Compound & Case & Functional & Remark & Result \\
\hline
Si(110) with a full layer of H, one on each top Si atom & etch step (*Si)(*SiH)2SiBr + Br(g) → (*SiH)2SiBr2 + *Si• (Br• breaking the Si-Si back bond), 1.25 nm^2 surface supercell & HSE06-D3(BJ)//r2SCAN+rVV10 & this method missed its lab check on barriers; a barrierless path may exist; a lower path may exist; semilocal DFT tends to lower or remove radicals' barriers; the etchant has already bound at the start; the saddle may be that of another motion & activation barrier from an intermediate 0.43 eV \\
amorphous SiO$_{2}$ with a surface OH concentration of 4.1 per nm² & reaction O-H* + O-VO(OiPr)2* → (O)2VO(OiPr)* + iPrOH (later ligand exchange; following O-H* + VO(OiPr)3 → O-VO(OiPr)2* + iPrOH; the grafted V is bonded to one O of the surface), periodic surface cell, 1.45 nm² & rev-vdW-DF2//r2SCAN+rVV10 & r2SCAN+rVV10 missed its lab check on barriers; one patch of a glass that a learned potential made & E$_{act}$ 0.72 eV; reverse reaction barrier relative to the adsorbed product state 0.16 eV; overall energy barrier including desorption (largest rise from any state to a later one) 1.16 eV \\
amorphous Si$_{3}$N$_{4}$ surface terminated with 4.3 NH$_{2}$ and 4.3 NH per nm² & etch step (*N)2(*NH)SiF + HF(g) → (*N)(*NH)SiF2 + *NH (HF breaking the Si-N back bond (to *N), with a neighbouring group of the surface as the proton's relay), central Si with r(Si–F) = 1.61 Å and r(Si–N) = 1.70, 1.78, 1.82 Å before reaction, scissile bond 1.82 Å, A$_{cell}$ = 1.16 nm² & rev-vdW-DF2//r2SCAN+rVV10 & r2SCAN+rVV10 missed its lab check on barriers; its edge-sharing tetrahedra may be unusually reactive; one patch of a glass that a learned potential made; one site of one small amorphous model; the surface is metastable, as it has a lower form & activation barrier from an intermediate 1.08 eV; transition state energy E$_{TS}$ referenced to the free reactants 0.23 eV; activation energy of the reverse reaction 2.08 eV \\
InGaZnO$_{4}$ in the amorphous state & reaction Ga-O + CH3OH → Ga-OCH3 + H-O of one molecule with one Ga-O bond, for one 1.91 Å Ga–O bond chosen for a low-energy transition state, attacked Ga bonded to 5 O, leaving O bonded to 2 Ga and 1 In at 104° and 105° to that bond & PBE0-D3(BJ) on r2SCAN+rVV10 geometries & barely checked against measurements; a learned potential made the glass; other bonds change too; probably about 0.2 eV too low, to judge by coupled cluster on molecules; the search is unsure in glasses with a metal; includes the molecule's move from another atom, where it may react more easily & energy barrier relative to the most stable pre-reaction complex at the bond 0.24 eV \\
amorphous Al$_{2}$O$_{3}$ surface with an F coverage of 7.2 nm⁻² & ligand transfer F* + AlCl3 → Cl* + AlFCl2, which hands Cl to a top Al atom (originally bonded to 2 O and 2 F), 1.11 nm^2 surface supercell & r2SCAN+rVV10 & this method missed its lab check on barriers; one patch of a glass that a learned potential made; the barrier may be largely the molecule's release from another site; the surface is metastable, as it has a lower form & intrinsic activation energy (relative to the adsorbed reactant) 0.87 eV; apparent activation barrier relative to the separated reactants -1.14 eV; activation energy of the reverse reaction, measured from the adsorbed products 0.69 eV; overall barrier including desorption (largest rise from any state to a later one) 2.01 eV \\
bare Re(0001) facet & reaction N2H4 → NH2* + NH2* (dissociative adsorption), periodic surface cell, 1.05 nm² & rev-vdW-DF2//r2SCAN+rVV10 & r2SCAN+rVV10 missed its lab check on barriers & activation barrier from the adsorbed state 0.30 eV; relative energy of the transition state (zero = separated reactants) -1.24 eV; reverse reaction barrier 2.20 eV \\
H/Si$_{0.5}$Ge$_{0.5}$(100)-(2×1) at a coverage of one H on each dimer atom & etch step (*Ge)(*Si)(*SiH)GeF + HF(g) → (*Si)(*SiH)GeF2 + *GeH (HF breaking the Ge-Ge back bond), Ge bound before reaction to one F (1.77 Å), two Si (2.40 and 2.47 Å) and another Ge (2.44 Å), of which the 2.44 Å bond breaks, 1.22 nm² in-plane cell & rev-vdW-DF2//r2SCAN+rVV10 & r2SCAN+rVV10 missed its lab check on barriers; one random arrangement of the alloy & energy barrier from the adsorbed reactants to the transition state 1.69 eV; transition state energy E$_{TS}$ referenced to the free reactants 1.19 eV; activation energy of the reverse reaction 0.99 eV \\
(2×1)-reconstructed Ge(100) surface with each dimer atom capped by a single H & etch step (*Ge)Ge(OH)3 + HF(g) → *GeH + GeF(OH)3(g) (HF breaking the last Ge-Ge back bond; once the site has reacted with 2 H2O), supercell cross-section 1.28 nm² & HSE06-D3(BJ)//r2SCAN+rVV10 with a ωB97M-V cluster correction & r2SCAN+rVV10 missed its lab check on barriers & energy barrier from the adsorbed reactants to the transition state 2.12 eV; transition state energy E$_{TS}$ referenced to the free reactants 1.61 eV \\
hydroxylated rutile-phase SnO$_{2}$(110) bearing 4.7 terminal and 4.7 bridging OH groups per nm² & reaction O-Sn(iPr)(NMe2)2* + H2O → O-Sn(iPr)(NMe2)(OH)* + HNMe2 (co-reactant's ligand exchange; following O-H* + Sn(iPr)(NMe2)3 → O-Sn(iPr)(NMe2)2* + HNMe2; the grafted Sn is bonded to one O of the surface), periodic surface cell, 1.29 nm² & rev-vdW-DF2//r2SCAN+rVV10 & r2SCAN+rVV10 missed its lab check on barriers; a lower path may exist; sensitive to the slab's thickness & activation barrier from the adsorbed state 0.39 eV; relative energy of the transition state (zero = separated reactants) -0.26 eV \\
clean bixbyite Y$_{2}$O$_{3}$(111) & ligand transfer O* + MoF6 → O-MoF5* + F*, which hands F to a top Y atom (originally bonded to 5 O), 1.94 nm^2 surface supercell & HSE06-D3(BJ)//r2SCAN+rVV10 & not checked against measurements; a higher saddle may lie on the way; the barrier may be largely the molecule's release from another site & intrinsic activation energy (relative to the adsorbed reactant) 0.59 eV; apparent activation barrier relative to the separated reactants -2.72 eV \\
ZrO$_{2}$($\bar{1}$11) (monoclinic, fluorinated surface, 18.0 F/nm²) & ligand transfer F* + SiCl(CH3)3 → Cl* + SiF(CH3)3, which hands Cl to a top Zr atom (originally bonded to 5 F and 3 O), 1.33 nm^2 surface supercell & r2SCAN+rVV10 & this method missed its lab check on barriers; a lower path may exist; the starting site has a lower form; the surface is metastable, as it has a lower form & intrinsic activation energy (relative to the adsorbed reactant) 1.09 eV; apparent activation barrier relative to the separated reactants 0.49 eV; activation energy of the reverse reaction, measured from the adsorbed products 1.07 eV \\
otherwise clean InP(110) surface & reaction AsH3(g) + CH3* → AsH2* + CH4(g) (exchange with a surface group; the molecule's H atom bonds to the surface group's C atom, and the rest of the molecule stays on the surface) at a surface In atom, P-H at a neighbouring site, 1.47 nm² periodic surface cell & RPBE//r2SCAN+rVV10 & not checked against measurements & activation barrier from the adsorbed state 0.97 eV; relative energy of the transition state (zero = separated reactants) 0.90 eV; reverse reaction barrier relative to the adsorbed product state 1.74 eV \\
bare TiN(100) surface & reaction SiHCl3 → SiHCl2* + Cl* (dissociative adsorption), periodic surface cell, 1.16 nm² & RPBE//r2SCAN+rVV10 & r2SCAN+rVV10 missed its lab check on barriers & activation barrier from the adsorbed state 0.19 eV; relative energy of the transition state (zero = separated reactants) -0.02 eV; reverse reaction barrier 0.34 eV \\
clean ($\bar{1}$11) facet of monoclinic HfO$_{2}$ & reaction GaEt3 → GaEt2* + Et* (dissociative adsorption), periodic surface cell, 1.31 nm² & rev-vdW-DF2//r2SCAN+rVV10 & r2SCAN+rVV10 missed its lab check on barriers; a lower path may exist & activation barrier from the adsorbed state 0.46 eV; relative energy of the transition state (zero = separated reactants) -0.99 eV; reverse reaction barrier 0.04 eV; overall kinetic barrier (largest cumulative energy climb between any state and a later one) 0.46 eV \\
bare GaP(110) surface & etch step *Ga + *PH2 + HBr(g) → *Ga-Br + PH3(g) (HBr turning PH2 into PH3; once the site has reacted with 2 HBr), 1.25 nm^2 surface supercell & ωB97M-V//r2SCAN+rVV10 & not checked against measurements; a higher saddle may lie on the way; the saddle covers only a later part of the step & intrinsic activation energy (relative to the adsorbed reactant) 0.87 eV; apparent activation barrier relative to the separated reactants 0.44 eV \\
bare GaAs(110) surface & reaction TiCl4 → TiCl3* + Cl* (dissociative adsorption), periodic surface cell, 1.35 nm² & HSE06-D3(BJ)//r2SCAN+rVV10 & r2SCAN+rVV10 missed its lab check on barriers & activation barrier from the adsorbed state 0.13 eV; relative energy of the transition state (zero = separated reactants) -1.12 eV; reverse reaction barrier 0.30 eV; overall kinetic barrier (largest cumulative energy climb between any state and a later one) 0.13 eV \\